DFT results

| formula | symmetry | case | functional | work function Φ [eV] |
|---|---|---|---|---|
| (100)-oriented MgHfBi surface | P4/nmm, no. 129 | 4.3 Å film | r²SCAN+SOC | 3.8 |